Computed values

HSE predicts that MgZn$_3$S$_2$Se$_2$ (R3m) has a theoretical E$_g$^dir of 2.669 eV.
r2SCANh predicts that K$_4$NaLiB$_2$P$_4$ (Cm) has a theoretical E$_g$^dir of 2.785 eV and a median optical transition energy of 5.243 eV.
r²SCAN gives InSc$_2$Al$_4$N$_7$ (R3m) (using the InGa$_2$Al$_4$N$_7$ cell parameters) a theoretical E$_g$^dir of 2.230 eV.
r2SCAN+D3(BJ) predicts that InAl$_5$PAs$_5$ (P3m1) has a theoretical E$_g$^dir of 1.634 eV.
evGW0@PBEsol predicts that Cs2PdHgBr6 (I4/mmm) (-2% uniaxial strain along [100]) has a theoretical E$_g$^dir of 2.555 eV.
HSE12 gives Al$_4$GaN$_5$ (I-4m2) a theoretical E$_g$^dir of 5.014 eV.
GGA-PBEsol gives Sc$_3$SbIn$_2$F$_{14}$ (Imm2) (20 GPa) a theoretical E$_g$^dir of 3.236 eV.
GGA-PBEsol predicts that GaAl$_4$P$_2$As$_3$ (R3m) has a theoretical E$_g$^dir of 1.498 eV.
GW (G0W0@HSE06) predicts that Sc$_2$P$_2$Se$_3$Te$_3$ (Pm) (4 GPa) (remark: doubtful) has a theoretical E$_g$^dir of 0.449 eV.
HSE06+D3(BJ) gives SO$_2$ (P4$_2$/mbc) a theoretical E$_g$^dir of 6.060 eV and a median optical transition energy of 10.68 eV.
LC-ωPBE gives Al2NP (R3m) (at 8 GPa) (remark: doubtful) a theoretical E$_g$^dir of 5.323 eV.
HSE predicts that Hg2Cd5S4Se3 (R3m) (on the lattice of Hg2Zn5S4Se3) has a theoretical E$_g$^dir of 1.155 eV.
vdW-DF predicts that In$_5$AlAs$_6$ (Pm) (remark: doubtful: the gap is so narrow that the bands may be crossed or inverted) has a theoretical E$_g$^dir of 0.111 eV.
HSE predicts that KInS$_2$ (Pna2$_1$) has a theoretical E$_g$^dir of 3.147 eV.
HSEsol gives Zn$_2$Ga$_3$AlO$_8$ (R-3m) a theoretical E$_g$^dir of 4.743 eV.
rVV10 gives C$_6$H$_9$BrN$_2$Se$_2$ (C2/c) (using the C$_6$H$_9$BrN$_2$S$_2$ cell parameters) a theoretical E$_g$^dir of 2.123 eV.